DFT results

Compound	Symmetry	Case	Theory	Remark	Result
planar-constrained hexagonal h-GaN with 16.7% of the cations replaced by Mg and 16.7% by Sn	-	stress-free, Ga32Mg8Sn8N48 SQS supercell, one configuration	DFT-LDA	not checked against measurements	energy above the wurtzite phase 339.8 meV per formula unit
the gas-phase protolysis WBr3F2 + HF → WBr2F3 + HBr	-	-	ωB97X-D3(BJ)	-	ΔS of reaction at 1 bar and 298 K 13.4 J/(mol K); ZPE correction to ΔH_rxn -5.0 kJ mol⁻¹
an O vacancy with added H and F near the interface of monoclinic HfO2(001) on amorphous SiO2	-	0.7 Å into the monoclinic HfO2 from interface 1	HISS	one site in one model; the same calculation in HSE06 missed its lab check	(+2/0) charge transition level above the VBM of monoclinic HfO2 4.32 eV
Cl-terminated Si(100)-(2×1) with 6.8 Cl per nm² replaced by F	-	one impact of a neutral 25 eV Ar atom, θ_i = 0°, b = 1.31 Å from Si at −2.5 Å and 0.63 Å from Si at −3.8 Å relative to the top, T_slab = 0 K, depth positive below the host's top atom and negative above	r2SCAN molecular dynamics	one trajectory, not a mean	instantaneous separation r between the projectile and its nearest neighbour at 541.1 fs 2.59 angstrom
reaction Ti(N(CH3)2)2Cl2* → Ti(N(CH3)2)Cl2* + N(CH3)2* on Si-terminated C54-TiSi2(111) precovered with 8.8 Si per nm²	-	in-plane cell area 1.36 nm²	harmonic transition-state theory on RPBE//rev-vdW-DF2	DFT didn't follow the whole path; may be too fast, as any rise to the separated fragments isn't counted	log10 of the reaction probability per incident gas molecule at 300 °C -18.4
a shorted capacitor of polar (Pca21) Hf0.5Zr0.5O2 (001) between W(110) electrodes	-	8 cation planes thick, ordered alloy, bcc W strained to fit the film, abrupt single-domain model, polarization counted from cubic fluorite, with Zr in place of all the outermost cations at its top interface, at the bottom electrode	r2SCAN+rVV10	this method missed its lab check; includes any change in the interface's bonding	electron barrier change ΔΦ_n upon polarization switching (away from the electrode minus toward it) -0.47 eV; effective screening length λ -0.035 angstrom
the reaction AlH2(dmap)* → AlH(dmap)* + H* on Ni(111)	-	dmap: 1-dimethylamino-2-propoxide	r2SCAN+rVV10//rev-vdW-DF2	this method puts whole depositions too far uphill	energy of reaction with all species adsorbed separately 0.36 eV
cubic OsAl	Pm-3m	free-standing [110] nanowire (d = 1.21 nm), 36 atoms per unit cell, composition Al18Os18	PBEsol + non-self-consistent spin-orbit coupling on rescaled r2SCAN geometries	functionals differ widely on its moments; run without spin, though it may be magnetic	N(E_F) 0.739 states/(eV atom)
a free-standing (001) film of 6 cation layers cut from tetragonal (P42/nmc) Hf0.5Zr0.5O2	-	indexed on a 3.6 × 3.6 × 5.2 Å cell, Hf and Zr in alternate planes, at -1.5% biaxial strain, bare	HSE06 on r2SCAN+rVV10 geometries	not checked against measurements; it may have no barrier to the lower form; only metastable	surface energy σ (mean of both faces, relative to the equally strained crystal) 1.27 J m⁻²; total energy referenced to the zero-strain bulk monoclinic phase (space group P21/c) 477.6 meV per cation; absolute vacuum-level difference between the two surfaces 0.00 eV
(2×1)-reconstructed Ge(100) surface with each dimer atom capped by a single F	-	etch step (*Ge)2GeF2 + H2O(g) → (*Ge)GeF2(OH) + *GeH (H2O breaking the Ge-Ge back bond; once the site has reacted with 1 F2), simulation cell of 1.28 nm²	rev-vdW-DF2//r2SCAN+rVV10	not checked against measurements	adsorption energy E_ads before reaction (negative = exothermic) -0.67 eV; reaction energy from separated reactants to product 0.20 eV; reaction energy at the most favourable site found (product relative to separated reactants) 0.14 eV
reaction Al(CH3CH(CH2)CH3)(EtCp)* → Al(EtCp)* + CH3CH(CH2)CH3* on Al-terminated Ni2Al3(10-11)	-	-	r2SCAN+rVV10//rev-vdW-DF2	the same calculation in rev-vdW-DF2 missed its lab check; an adsorbate's ring lies on the surface, and has nearly left its metal	reaction barrier measured from the adsorbed reactant 0.51 eV
H3PO4 attack on the Si-O bond of Si(C(CH3)3)(OH)2-OSiH3 in water (cluster model of a low-k dielectric or a silane monolayer)	-	microsolvated by 3 extra waters, 1 mol/L etchant, associative route	r2SCAN-D4/SMD//B3LYP-D4	this method missed its lab check	free energy of activation ΔG_act (25 °C, max. rise from reactants or any prior minimum) 95.1 kJ mol⁻¹; log10 k (Eyring, per bond, k in s⁻¹, 25 °C, 1 M etchant) -3.9
beta-Ga2O3	C2/m	interstitial N, neutral, 1 unpaired electron, 1e20 defects/cm³	r2SCAN + T-matrix and Boltzmann transport	this method missed its lab check; leaves out scattering by the defect's spin or reorientation	mean inverse phonon lifetime at 1.5 THz from defect-induced force-constant changes alone 1.1 ns⁻¹; mean inverse phonon lifetime at 2 THz from defect-induced force-constant changes alone 4.5 ns⁻¹; mean inverse phonon lifetime at 3 THz from defect-induced force-constant changes alone 38 ns⁻¹; mean inverse phonon lifetime at 4 THz from defect-induced force-constant changes alone 58 ns⁻¹; mean inverse phonon lifetime at 6 THz from defect-induced force-constant changes alone 68 ns⁻¹
rhombohedral LaAlO3	R-3c	N on O's site, net spin 2 μB at charge +1 and 1 μB at charge 0	HSE06 + one-dimensional multiphonon theory	one charge is never the lowest (negative U); the spin is unsure; the carrier changes its orbital on the way; such values missed their lab check badly, and real capture can be far faster	hole capture cross-section σ_p at 300 K via direct multiphonon emission, defect charge q = 0 before capture 1.3e-16 cm²; hole capture cross-section σ_p at 150 K via direct multiphonon emission, defect charge q = 0 before capture 1.2e-16 cm²; hole capture cross-section σ_p at 450 K via direct multiphonon emission, defect charge q = 0 before capture 1.4e-16 cm²; direct multiphonon rate coefficient for hole capture at T = 300 K into the defect with initial charge q = 0 9.6e-10 cm³/s; apparent activation energy E_σ for hole capture at charge 0, from the cross-section near 300 K 0.01 eV
orthorhombic rhodium monosilicide	Pnma	Sc diffusion via vacancies, substitutional on the Rh site, paired with a Rh vacancy, b < a < c setting	PBEsol on r2SCAN geometries	the same calculation in r2SCAN missed its lab check; an upper bound	extrinsic diffusion activation energy (fixed vacancy concentration) 2.63 eV
amorphous oxide with a metal composition of In:Ga:Zn = 3:2:1	-	O atom (neighbours Ga at 1.81 Å (which has 4 O), Ga at 1.88 Å (5 O), In at 2.10 Å (6 O); 3.44 Å from the defect) at an O vacancy (charge 0; the missing O was bonded to 3 In and 1 Ga; nearest metals In at 1.9 Å, In at 2.1 Å, In at 2.4 Å, Ga at 2.4 Å and Ga at 3.7 Å), broadening = 1 eV, energy calibrated to expt. ZnO peak	LAK with a full core hole on r2SCAN geometries	such values missed their lab check; a learned potential made the glass; it may ionize in a larger cell	E_onset (O K-edge, σ = 0.25 Mb) 532.38 eV; O K-edge XAS centroid (528–548 eV) 539.15 eV; oxygen K-edge absorption peak energy (1st of 4 peaks) 534.0 eV; O K-edge XAS peak position (peak 2 of 4) 537.3 eV; energy of the 3rd of 4 peaks in the O K-edge XAS spectrum 540.6 eV; location of the 4th of 4 maxima in the O K-edge absorption cross-section 546.2 eV
hydroxylated (111)-oriented slab of bixbyite In2O3 with 3.4 bridged OH groups per nm²	-	O atom (in CH4GaO; bonded to H and Ga; accepting an H bond from O) of the adsorbed product of the step O-GaMe2* + H2O → O-GaMe(OH)* + CH4 (earlier: GaMe3 binds at O-H and loses Me as CH4), 0.56 nm⁻² coverage	HSE06 ΔSCF on r2SCAN+rVV10 geometries	not checked against measurements; the product may have lower forms	O 1s binding energy shift relative to O bonded to 2 H in gas-phase H2O -3.86 eV
AlCl3* dissociation into AlCl2* and Cl* on Al-terminated Al3Ti(110) with 6.4 preadsorbed I atoms per nm²	-	in-plane cell area 1.4 nm²	r2SCAN+rVV10//rev-vdW-DF2	the same calculation in rev-vdW-DF2 missed its lab check on clean surfaces' barriers; an adsorbed state may be short-lived; the layer has a lower arrangement that the search missed; the saddle has no imaginary mode on a rigid slab; getting through the layer probably has a higher barrier; the saddle is mainly another motion than the bond's breaking	reaction barrier measured from the adsorbed reactant 1.54 eV
N on O's site with added H near the interface of amorphous SiO2 on β-Ga2O3(-201)	-	3.1 Å deep, β-Ga2O3 side of interface 1	HSE06 hybrid DFT	one site in one model; shallow levels aren't counted; the passivant doesn't stay bonded at the defect	equilibrium charge state for E_F at E_V of β-Ga2O3 2 e; stable charge state q for E_F at conduction-band minimum of β-Ga2O3 0.00 e
the reaction HCOOH* → CHOH* + O* on Rh(111) precovered with 1.3 acac per nm²	-	1.57 nm² cell, acac: acetylacetonate	rev-vdW-DF2	the barrier may be too high, as the path starts above the reactants' lowest state	d(O–C) at the transition state for the bond being cleaved 2.01 angstrom; modulus of the imaginary harmonic frequency of the transition structure on a rigid slab 400 cm-1; transition-state net Bader charge of the adsorbate -0.53 e; ZPE correction to E_a,fwd -0.03 eV
cubic scandium(III) nitride	Fm-3m	under uniaxial tension along [100], all other stress components relaxed	r2SCAN meta-GGA	past the first instability in r2SCAN	length of the most stretched Sc–N bond at 5% tensile strain 2.361 angstrom; length of the most stretched Sc–N bond at 7.5% tensile strain 2.417 angstrom; length of the most stretched Sc–N bond at 10% tensile strain 2.473 angstrom; length of the most stretched Sc–N bond at 12.5% tensile strain 2.530 angstrom; length of the most stretched Sc–N bond at 15% tensile strain 2.586 angstrom; length of the most stretched Sc–N bond at 17.5% tensile strain 2.642 angstrom
a-Si3N4 surface at coverages of 4.3 nm⁻² for NH2 and 4.3 nm⁻² for NH	-	etch step (*N)2(*NH)SiF + HF(g) → (*N)2SiF2 + *NH2 (HF breaking the Si-N back bond (to *NH)), central Si with r(Si–F) = 1.61 Å and r(Si–N) = 1.70, 1.78, 1.82 Å before reaction, scissile bond 1.70 Å, A_cell = 1.16 nm²	r2SCAN+rVV10	a proton is already shared or passed in the adsorbed state; one patch of a glass that a learned potential made; one site of one small amorphous model; the surface is metastable, as it has a lower form	ZPE correction to the reactant adsorption energy 0.06 eV
Ge(OH)3–OGe(OH)3 + H2O (aqueous Ge–O cleavage, GeO2 cluster model)	-	no explicit water beyond the model, etchant concentration 1 mol·L⁻¹, secondary associative path (not the lowest found)	r2SCAN-D4/SMD//B3LYP-D4	this method missed its lab check	free energy of activation ΔG_act (25 °C, max. rise from reactants or any prior minimum) 96.9 kJ mol⁻¹
Si0.5Ge0.5(100), with OH on each dimer's Si and H on its Ge, on alternate sides of the row	-	Si atom (in SiH3; bonded to 3 H, and to O of the surface) of reacted Si2H6 (split into SiH3 (on Si) and H4OSi (with OH from the slab, with no bond to the surface)), coverage 0.82 per nm²	r2SCAN on r2SCAN+rVV10 geometries	one random arrangement of the alloy; other products may be lower	ground-state QTAIM charge of Si 2.78 e; Bader charge on Si in the core-hole state, including the charge of the hole 2.12 e; gain in QTAIM electron population of the adsorbate due to the core hole (exaggerates the charge transfer) 0.40
vapor-phase conversion of SiH2(CH2CH3)(N(CH3)2) to SiH(CH2CH3)2(N(CH3)2) through ligand exchange with Zn(C2H5)2 (coproduct ZnH(C2H5))	-	-	PW6B95-D3(BJ)//ωB97X-D3(BJ)	not checked against measurements	molar reaction enthalpy Δ_rH at T = 298 K -27.6 kJ mol⁻¹
conversion of gaseous WOCl4 + CO into solid W and gaseous CO2 + 2 Cl2	-	-	ωB97M-V with measured sublimation enthalpies	this method missed its lab check	ΔH_rxn(298 K) 3.57 eV
InAs	F-43m	under a constant hydrostatic tension of 2 GPa, in tension along [100], other stresses relaxed, stress and strain counted from the hydrostatic state	r2SCAN meta-GGA	-	enthalpy per atom at 30% tensile strain relative to zero strain 404.8 meV per atom; enthalpy per atom at 32.5% tensile strain relative to zero strain 461.7 meV per atom; enthalpy per atom at 35% tensile strain relative to zero strain 518.5 meV per atom; enthalpy per atom at 37.5% tensile strain relative to zero strain 574.3 meV per atom; enthalpy per atom at 40% tensile strain relative to zero strain 627.3 meV per atom
bare Ta(110)	-	surface Ta atom (bonded to H and 10 Ta, and to Si of the adsorbate; 0.1 Å above the adsorbate-free surface's top heavy atom; one of 4 alike) beside the adsorbed product of the step Si2H6 → SiH3* + SiH3*, coverage 0.81 per nm²	RPBE ΔSCF on r2SCAN+rVV10 geometries	its lab check passed, but had no case like this; the product may have lower forms	Ta 4f7/2 BE (vs. E_F, one-point calibration to experiment) 21.88 eV; ΔBE(Ta 4f7/2) vs. the substrate peak 0.31 eV
V_O close to an interface of Si(001)/SiO2/La-doped HfO2	-	1.8 Å into the amorphous HfO2 from interface 2, the first interface of SiO2 with HfO2, total charge 0, reaction: among the atoms of the O vacancy + H2, a step that breaks La-H, Hf-H and Hf-H and forms La-H, Hf-H and Hf-H	r2SCAN+rVV10	one path at one site in one model; not checked against measurements	initial-state energy on the reaction path, measured from the bare neutral site and isolated H2 -1.55 eV; final-state energy relative to the isolated neutral site and gas-phase H2 -1.55 eV
gaseous Sn(NCO)4	-	name: tetrakis(isocyanato)tin	r2SCAN-D4//ωB97X-D3(BJ)	not checked against measurements; this method's vertical and adiabatic electronic energies are in an impossible order, so at least one is poor	first vertical ionization energy 10.39 eV; adiabatic ionization energy 10.50 eV
O vacancy plus 2 H near the a-SiO2/a-InGaZnO4 heterointerface, model 2	-	1.2 Å into the a-InGaZnO4 from interface 1	r2SCAN meta-GGA	one site in one model; the defect moves or rebonds away from this site; an unsure charge correction; a lower structure may be missing; the passivant doesn't stay bonded at the defect; not checked against measurements	interstitial-H binding energy (positive if bound) relative to 2 separate H_i 5.0 Å into amorphous InGaZnO4, Fermi energy at the a-InGaZnO4 VBM -0.25 eV; dissociation energy into 2 separate interstitial H atoms 5.0 Å into amorphous InGaZnO4 (positive if bound), Fermi level at midgap in amorphous InGaZnO4 -0.25 eV; binding energy of 2 H atoms relative to separate interstitials 5.0 Å into amorphous InGaZnO4 (positive if bound), Fermi level at the amorphous InGaZnO4 conduction-band edge -0.25 eV
hydroxylated wurtzite ZnO(10-10) (OH_t 3.0 nm⁻², OH_br 3.0 nm⁻², H2O 3.0 nm⁻²)	-	N atom (in C6H18N3Zr; bonded to 2 C and Zr; one of 3 alike) of the adsorbed product of the step O-H* + Zr(NMe2)4 → O-Zr(NMe2)3* + HNMe2, 0.75 nm⁻² coverage	r2SCAN on r2SCAN+rVV10 geometries	the product may have lower forms	ground-state QTAIM charge of N -1.30 e; Bader charge on N in the core-hole state, including the charge of the hole -1.21 e; gain in QTAIM electron population of the adsorbate due to the core hole (exaggerates the charge transfer) 0.12; peak-to-peak variation of the initial-state nitrogen 1s shift among like atoms 0.12 eV